Simulation summary

Task: estimate the hybrid DFT (HSE06) result for O-for-N substitution in the TiN(001)/a-ZrO2/TiN(001) stack (topmost electrode plane facing the oxide at interface 1, 5 Ti ligands, N_s = 8.6×10¹³ cm⁻²) (remark: one site in one model).
Answer: Q_Bader(O) -1.45 e

Task: estimate the LAK result for O_i in a supercell of m-HfO2(010) between TiN(001) electrode slabs with an added 3.7 O per nm² (in the electrode, 2.3 Å from interface 1, 9.4×10¹³ cm⁻²) (remark: one site in one model; the defect moves or rebonds away from this site).
Answer: Q_Bader(O) -1.41 e